First-principles data

Formula; Space group; System; Method; Remark; Result
wurtzite GaN; -; defect pair of a vacancy on the Ga sublattice and an interstitial F atom, net spin 2 μB at charge 0 and 1 μB at charge -1; DD-r2SCAN; "the same atoms are lower as another defect; the spin is unsure; the carrier changes its orbital on the way; such barriers missed their lab check, and real ones can be far lower"; "Marcus barrier for conduction-band electron capture by the 0 charge state 0.55 eV; Marcus barrier for hole capture in charge state -1 0.62 eV"
zinc blende GaAs; F-43m; Os on the Ga site, net spin 1 μB at charge 0 and 2 μB at charge -1; HISS; "the spin is unsure; such barriers missed their lab check, and real ones can be far lower"; "Marcus barrier for conduction-band electron capture by the 0 charge state 0.08 eV; Marcus barrier for hole capture in charge state -1 1.99 eV"
α-quartz SiO2; P3221; P on Si's site next to Sn on Si's site, net spin 0 μB at charge +1 and 1 μB at charge 0; DD-r2SCAN; "one vibration describes it poorly; such barriers missed their lab check, and real ones can be far lower"; Marcus barrier for hole capture in charge state 0 2.27 eV
wurtzite AlN; P6₃mc; As on the N site, net spin 2 μB at charge +2 and 1 μB at charge +1; DD-r2SCAN; "the spin is unsure; such barriers missed their lab check, and real ones can be far lower"; Marcus barrier for hole capture in charge state +1 0.04 eV
sapphire (Al₂O₃); -; defect pair of C on the Al site and a vacancy on the O sublattice, net spin 0 μB at charge +3 and 1 μB at charge +2, in a metastable form at charge +2; DD-r2SCAN; "it has rearranged away from the named sites; one charge is never the lowest (negative U); an unsure charge correction; such barriers missed their lab check, and real ones can be far lower"; "Marcus barrier for conduction-band electron capture by the +3 charge state 1.45 eV; classical hole capture barrier at charge +2 from the configuration coordinate diagram 1.55 eV; Marcus barrier for hole capture in charge state +2 1.49 eV"
diamond cubic Si; -; interstitial Si, net spin 1 μB at charge +1 and 0 μB at charge 0, in a metastable form at charge 0; HISS; "one charge is never the lowest (negative U); one vibration describes it poorly; such barriers missed their lab check, and real ones can be far lower"; "Marcus barrier for conduction-band electron capture by the +1 charge state 0.02 eV; Marcus barrier for hole capture in charge state 0 0.25 eV"
monoclinic HfO₂; -; defect pair of Ta on the Hf site and an interstitial H atom, net spin 1 μB at charge +1 and 0 μB at charge 0, in a metastable form at charge +1; DD-r2SCAN; "one charge is never the lowest (negative U); a lower electronic state was found; the carrier changes its orbital on the way; one vibration describes it poorly; such barriers missed their lab check, and real ones can be far lower"; Marcus barrier for conduction-band electron capture by the +1 charge state 0.01 eV
bixbyite In2O3; Ia-3; Cd on In's site, on the In site with 6 O neighbours at a mean 2.19 Å, net spin 1 μB at charge 0 and 0 μB at charge -1; DD-r2SCAN; "the host also self-traps holes; such barriers missed their lab check, and real ones can be far lower"; Marcus barrier for hole capture in charge state -1 0.15 eV
rutile GeO2; P42/mnm; Cu on Ge's site, net spin 4 μB at charge +1 and 3 μB at charge 0; DD-r2SCAN; "from an extrapolated curve; such barriers missed their lab check, and real ones can be far lower"; "Marcus barrier for conduction-band electron capture by the +1 charge state 1.90 eV; classical hole capture barrier at charge 0 from the configuration coordinate diagram 0.05 eV; Marcus barrier for hole capture in charge state 0 0.05 eV"
ordered Hf₀.₅Zr₀.₅O₂; Pc; N on the O site, on the O site with 2 Hf + 1 Zr neighbours at a mean 2.11 Å, net spin 0 μB at charge +1 and 1 μB at charge 0; HISS; "a lower electronic state was found; one charge is never the lowest (negative U); one vibration describes it poorly; the host also self-traps holes; from an extrapolated curve; such barriers missed their lab check, and real ones can be far lower"; Marcus barrier for hole capture in charge state 0 0.12 eV
β-SiC; -; Mg on the Si site, net spin 2 μB at charge 0 and 1 μB at charge -1; r²SCAN; such barriers missed their lab check, and real ones can be far lower; Marcus barrier for hole capture in charge state -1 0.15 eV
monoclinic Ga₂O₃; -; defect pair of an interstitial H atom and interstitial O, net spin 0 μB at charge +1 and 1 μB at charge 0; DD-r2SCAN; "a lower electronic state was found; one charge is never the lowest (negative U); one vibration describes it poorly; the host also self-traps holes; from an extrapolated curve; such barriers missed their lab check, and real ones can be far lower"; Marcus barrier for hole capture in charge state 0 0.05 eV
monoclinic ZrO2; P21/c; Mn on Zr's site, net spin 3 μB at charge 0 and 4 μB at charge -1; DD-r2SCAN; such barriers missed their lab check, and real ones can be far lower; Marcus barrier for conduction-band electron capture by the 0 charge state 1.17 eV
tetragonal SrTiO3; I4/mcm; Ni on Ti's site, net spin 0 μB at charge 0 and 1 μB at charge -1; r²SCAN; "one charge is never the lowest (negative U); depends on the cell's size; may include a distortion of the host itself; such barriers missed their lab check, and real ones can be far lower"; "Marcus barrier for conduction-band electron capture by the 0 charge state 0.07 eV; classical hole capture barrier at charge -1 from the configuration coordinate diagram 0.00 eV; Marcus barrier for hole capture in charge state -1 0.01 eV"